* Cs2Rb2TeSe (P21/m): r2SCAN50 (remark: doubtful: it includes the strain energy of another functional's geometry) energy relative to the Imma order 0.509 meV/atom
* SnPtS4 (P-4m2): PBE0 (remark: doubtful: it includes the strain energy of another functional's geometry) energy relative to the Imma order -12.38 meV/atom